(100)-oriented IrLa$_{3}$Pt$_{2}$ surface [C2/m, no. 12], 20.6 Å film / HSE06 / electronic DOS in a window of about ±0.2 eV centered on the Fermi energy: 0.498 states/eV per atom
(001)-oriented ε-Cu$_{3}$Sn surface [Pmmn, no. 59], 14.3 Å film / vdW-DF2 / electronic DOS in a window of about ±0.2 eV centered on the Fermi energy: 0.366 states/eV per atom
Au$_{2}$MnZn, (110) slab, about 9 Å thick, with Pd for the outermost Au / AM05 / electronic DOS in a window of about ±0.2 eV centered on the Fermi energy: 0.498 states/eV per atom / near-E$_{F}$ spin polarization: -24.70 % / largest local magnetic moment (spin contribution): 4.181 μB
(010)-oriented Mo$_{3}$Ti surface [Cmmm, no. 65], 9.0 Å film / r2SCAN (remark: doubtful) / electronic DOS in a window of about ±0.2 eV centered on the Fermi energy: 1.077 states/eV per atom
(010)-oriented Si$_{4}$Ta$_{3}$Zr$_{2}$ surface [P2$_{1}$/c, no. 14], 13.6 Å film / r2SCAN / electronic DOS in a window of about ±0.2 eV centered on the Fermi energy: 0.439 states/eV per atom
PtAu4Ag [Cmc21], (110) surface, 8.4 Å film / HISS (remark: doubtful) / electronic DOS in a window of about ±0.2 eV centered on the Fermi energy: 0.331 states/eV per atom
(0001)-oriented In$_{4}$Rh$_{3}$ surface [R$\bar{3}$m, no. 166], 14.5 Å film / r²SCAN+SOC / electronic DOS in a window of about ±0.2 eV centered on the Fermi energy: 0.463 states/eV per atom
(001)-oriented CaRu$_{4}$Sn$_{6}$ surface [I$\bar{4}$2m, no. 121], 9.8 Å film / r²SCAN+SOC / electronic DOS in a window of about ±0.2 eV centered on the Fermi energy: 0.723 states/eV per atom
AgInSn [F$\bar{4}$3m, no. 216] / HSE06 / electronic DOS in a window of about ±0.2 eV centered on the Fermi energy: 0.346 states/eV per atom / mean carrier speed at the Fermi energy: 13.32 10⁵ m/s
MnFe8 [I4/mmm], (110) surface, 17.7 Å film / PBEsol / electronic DOS in a window of about ±0.2 eV centered on the Fermi energy: 1.114 states/eV per atom / near-E$_{F}$ spin polarization: 33.49 % / largest local magnetic moment (spin contribution): 2.418 μB
2H-NbTe$_{2}$ [P6$_{3}$/mmc, no. 194], 2D sheet, 3 layers / HSE06+D3(BJ) / electronic DOS in a window of about ±0.2 eV centered on the Fermi energy: 0.784 states/eV per atom
(110)-oriented MgNbTi$_{2}$ surface [P4/mmm, no. 123], 7.0 Å film / HSE06 / electronic DOS in a window of about ±0.2 eV centered on the Fermi energy: 1.083 states/eV per atom
(001)-oriented IrScY surface [Pnma, no. 62], 4.3 Å film / r²SCAN+rVV10 / electronic DOS in a window of about ±0.2 eV centered on the Fermi energy: 0.699 states/eV per atom
(11$\bar{2}$0)-oriented C$_{2}$GeHf$_{4}$P surface [P$\bar{6}$m2, no. 187], 8.3 Å film / HSEsol / electronic DOS in a window of about ±0.2 eV centered on the Fermi energy: 0.245 states/eV per atom
AlInZr$_{2}$ [I$\bar{4}$m2, no. 119] / LDA / electronic DOS in a window of about ±0.2 eV centered on the Fermi energy: 0.585 states/eV per atom / mean carrier speed at the Fermi energy: 3.099 10⁵ m/s
(10$\bar{1}$0)-oriented HfP$_{2}$Sc surface [R$\bar{3}$m, no. 166], 5.3 Å film / r²SCAN+SOC / electronic DOS in a window of about ±0.2 eV centered on the Fermi energy: 0.671 states/eV per atom
(100)-oriented Au$_{3}$InSn surface [Pmmn, no. 59], 7.4 Å film / BLYP / electronic DOS in a window of about ±0.2 eV centered on the Fermi energy: 0.368 states/eV per atom
(100)-oriented Cu$_{2}$MoTi$_{5}$ surface [I4/mmm, no. 139], 4.4 Å film / r2SCAN / electronic DOS in a window of about ±0.2 eV centered on the Fermi energy: 1.432 states/eV per atom
GeMnSc [I4/mmm, no. 139] / mBEEF / electronic DOS in a window of about ±0.2 eV centered on the Fermi energy: 0.977 states/eV per atom / near-E$_{F}$ spin polarization: -28.47 % / largest local magnetic moment (spin contribution): 2.546 μB
(100)-oriented BaGaPt surface [P4/nmm, no. 129], 11.6 Å film / PBEsol / electronic DOS in a window of about ±0.2 eV centered on the Fermi energy: 0.686 states/eV per atom
(10$\bar{1}$0)-oriented As$_{2}$Hf$_{6}$V surface [P$\bar{6}$2m, no. 189], 19.1 Å film / r²SCAN+SOC / electronic DOS in a window of about ±0.2 eV centered on the Fermi energy: 0.818 states/eV per atom
InNi$_{3}$ [P6$_{3}$/mmc, no. 194] / LDA / electronic DOS in a window of about ±0.2 eV centered on the Fermi energy: 1.259 states/eV per atom / near-E$_{F}$ spin polarization: -24.54 % / largest local magnetic moment (spin contribution): 0.132 μB
LaP$_{2}$Rh$_{2}$ [I4/mmm, no. 139] / HSE06 / electronic DOS in a window of about ±0.2 eV centered on the Fermi energy: 0.307 states/eV per atom
(010)-oriented CuLa$_{2}$Si$_{2}$ surface [C2/m, no. 12], 4.2 Å film / PBEsol (remark: doubtful) / electronic DOS in a window of about ±0.2 eV centered on the Fermi energy: 0.725 states/eV per atom